{"formula": "Sc2Ga2AlN5", "sg": "R3m", "case": "on the lattice of Sc2In2AlN5", "xc": "PBEsol", "mean NN distance [Å]": 2.214, "⟨dNN⟩ (Ga site, 6-fold coordination) [Å]": 2.227}
{"formula": "A15 OsMo3", "sg": "Pm-3n", "xc": "PET-OMat-S (machine-learned potential)", "remark": "without LO-TO splitting", "highest-frequency Γ mode without LO–TO splitting [cm-1]": 273}
{"formula": "RuHfSi", "sg": "F-43m", "xc": "SevenNet-l3i5 (machine-learned potential)", "volume [A^3/atom]": 18.2}
{"formula": "Zr3HfO8", "sg": "Cmmm", "xc": "PBEsol", "volume [A^3/atom]": 10.8}
{"formula": "γ-molybdenum monocarbide", "xc": "LDA", "density of electronic states g(E) within roughly 0.2 eV on either side of the Fermi level [states/eV per atom]": 0.208, "mean Fermi velocity ⟨vF⟩ [10⁵ m/s]": 5.755, "direction-averaged Drude plasma frequency [eV]": 4.284, "intraband plasma energy for polarisation parallel to the basal plane [eV]": 4.443, "c-axis unscreened plasma energy [eV]": 3.947, "⟨ρλ⟩ (orientational average) [10⁻¹⁶ Ω m²]": 16.12}
{"formula": "ZnPtGd4", "sg": "F-43m", "xc": "PBE+U", "net spin moment [μB/atom]": 4.97}
{"formula": "Zr3Si3N8", "sg": "Pm", "xc": "PBEsol", "remark": "doubtful", "hole conductivity effective mass (directional harmonic mean) [m₀]": 1.454}
{"formula": "Mo4S7Se", "sg": "P3m1", "case": "at 1 GPa", "xc": "PBE+D3(BJ)", "unit-cell edge length a [Å]": 3.154, "cell parameter along the c axis [Å]": 24.00, "calculated density [g cm⁻³]": 5.518, "mean NN distance [Å]": 2.406, "distance from molybdenum to the closest atom in its first coordination shell [Å]": 2.390, "maximum first-shell bond length around molybdenum [Å]": 2.512}
{"formula": "SrZrO3", "sg": "I4/mcm", "case": "on the lattice of SrTiO3", "xc": "MACE-MPA-0 (machine-learned potential)", "remark": "without LO-TO splitting", "highest-frequency Γ mode without LO–TO splitting [cm-1]": 992}
{"formula": "Au6Tl4S5", "sg": "P31m", "xc": "PBE", "calculated smallest valence-to-conduction band gap at the same k-point [eV]": 0.989}
{"formula": "Fe4Ni", "sg": "Fmmm", "case": "-2% biaxial strain in the (001) plane", "xc": "EAM (force field)", "total energy per atom referenced to zero strain [meV per atom]": 9.790, "mean in-plane stress (negative in compression) [GPa]": -7.016}
{"formula": "Pb2SSe", "case": "ultrathin sheet", "xc": "PBEsol", "ionization energy [eV]": 4.30}